Compound  Space group  Case  Method  Remark  Result
4H-CSi  -  S-for-C substitution adjacent to a P-for-Si substitution, minimum-energy configuration at every charge state  DD-r²SCAN  the pair may not be bound; not checked against measurements  (3+/2+) thermodynamic transition level above the valence band edge 1.38 eV; pressure coefficient of ε(+3/+2) − E_V 7 meV/GPa; pressure coefficient of the energy separation from the (+3/+2) level up to the CBM -4 meV/GPa
rhombohedral BaTiO3  R3m  Ag on Ti's site  r²SCAN with HSE06 band edges  less sure for a partly filled d or f shell; a charge may not be stable; the host's gap is unsure  (+/0) thermodynamic transition level above the valence band edge 1.01 eV; (+/0) thermodynamic transition level below the conduction band edge 2.95 eV; (0/-) thermodynamic transition level above the valence band edge 1.07 eV; (0/-) thermodynamic transition level below the conduction band edge 2.89 eV
one excess Ru atom in hydrogenated a-SiCN at 21 at.% H  -  ground-state site in each structural model, averaged over models  DD-PBE0 on r²SCAN geometries  not checked against measurements; the glass is a bond-switching model; charge or spin leaves the guest in some cells; the guest binds to a flaw of the glass in some cells; this method may prefer other sites; inside a band  (3+/2+) thermodynamic transition level above the valence band edge -0.48 eV
luzonite Ga0.75Al0.25As  P-43m  Co interstitial, alloy with an ordered atomic arrangement  r²SCAN with HSE06 band edges  a lower state may be missing; less sure for a partly filled d or f shell; a charge may not be stable  (+/0) thermodynamic transition level above the valence band edge 1.57 eV; (+/0) thermodynamic transition level below the conduction band edge 0.10 eV; (0/-) thermodynamic transition level above the valence band edge 1.63 eV; (0/-) thermodynamic transition level below the conduction band edge 0.04 eV
an extra Sc atom in amorphous sp²-bonded BN  -  mean over cells' lowest sites  DD-PBE0 on r²SCAN geometries  not checked against measurements; the glass is a bond-switching model; the guest binds to a flaw of the glass in some cells; an electronic state is unsure; charge or spin leaves the guest in some cells  (2+/+) thermodynamic transition level above the valence band edge 0.96 eV
InAl3As4  P-43m  Cr on Al's site, an ordered alloy  DD-RSH-CAM  less sure for a partly filled d or f shell; this method missed its lab check  (0/-) thermodynamic transition level above the valence band edge 0.69 eV; (0/-) thermodynamic transition level below the conduction band edge 1.57 eV
cubic diamond (C)  -  single vacancy adjacent to a single vacancy, μ_tot(q = -1) = 1 μB, μ_tot(q = -2) = 0 μB  DFT-HSE06  the spin is unsure; may be a broken-symmetry spin state  (-/2-) thermodynamic transition level above the valence band edge 3.08 eV; (-/2-) thermodynamic transition level below the conduction band edge 2.22 eV
zinc-blende SZn  F-43m  P-for-S substitution, μ_tot(q = +3) = 0 μB, μ_tot(q = +2) = 1 μB  DD-r²SCAN  it has rearranged away from the named sites; one charge is never the lowest (negative U)  (3+/2+) thermodynamic transition level above the valence band edge 0.19 eV; (3+/2+) thermodynamic transition level below the conduction band edge 3.74 eV
ZrSiO4  I41/amd  Pd on Si's site  r²SCAN with HSE06 band edges  less sure for a partly filled d or f shell; an unsure finite-size correction; the host's gap may be too narrow  (3-/4-) thermodynamic transition level above the valence band edge 5.31 eV; (3-/4-) thermodynamic transition level below the conduction band edge 1.14 eV
wurtzite AlN  P63mc  P on N's site, net spin 0 μB at charge +4 and 1 μB at charge +3  DD-r²SCAN  it has rearranged away from the named sites; the same atoms are lower as another defect; an unsure charge correction  (4+/3+) thermodynamic transition level above the valence band edge 0.45 eV; (4+/3+) thermodynamic transition level below the conduction band edge 6.20 eV
rhombohedral Bi2Te3  R-3m  Ta-for-Bi substitution  DFT-HSE06  spin-orbit coupling matters here, and is left out; less sure for a partly filled d or f shell; a charge may not be stable; this method missed its lab check  (2+/+) thermodynamic transition level above the valence band edge 0.54 eV; (2+/+) thermodynamic transition level below the conduction band edge 0.32 eV; (+/0) thermodynamic transition level above the valence band edge 0.75 eV; (+/0) thermodynamic transition level below the conduction band edge 0.12 eV
tetragonal O3SrTi  I4/mcm  Ni-for-Ti substitution, μ_tot(q = -1) = 1 μB, μ_tot(q = -2) = 2 μB  DFT-r2SCAN  one charge is never the lowest (negative U); depends on the cell's size; may include a distortion of the host itself; this method missed its lab check  (-/2-) thermodynamic transition level above the valence band edge 0.74 eV; (-/2-) thermodynamic transition level below the conduction band edge 1.56 eV
diamond-cubic Ge  Fd-3m  C on Ge's site next to S on Ge's site, net spin 1 μB at charge +1 and 0 μB at charge 0  DFT-r2SCAN  this method missed its lab check  (+/0) thermodynamic transition level above the valence band edge 0.09 eV; (+/0) thermodynamic transition level below the conduction band edge 0.36 eV
α-quartz GeO2  P3121  Al on Ge's site, net spin 2 μB at charge +1 and 1 μB at charge 0, in a metastable form at charge +1  DFT-r2SCAN  one charge would lose its carrier to a band; this method missed its lab check  (+/0) thermodynamic transition level above the valence band edge -0.09 eV; (+/0) thermodynamic transition level below the conduction band edge 4.31 eV
monoclinic HfO2  P21/c  H interstitial adjacent to a S-for-O substitution, minimum-energy configuration at every charge state  DFT-r2SCAN  not checked against measurements  (+/-) thermodynamic transition level above the valence band edge 3.25 eV; pressure coefficient of ε(+1/-1) − E_V 10 meV/GPa; pressure coefficient of the energy separation from the (+1/-1) level up to the CBM -5 meV/GPa
monoclinic Ga2O3  -  H interstitial adjacent to a Li-for-Ga substitution, 4-fold O-coordinated Ga site, mean distance 1.84 Å, total magnetic moment 1 μB for q = 0 and 0 μB for q = -1  DFT-r2SCAN  this method missed its lab check  (0/-) thermodynamic transition level above the valence band edge 0.60 eV; (0/-) thermodynamic transition level below the conduction band edge 2.43 eV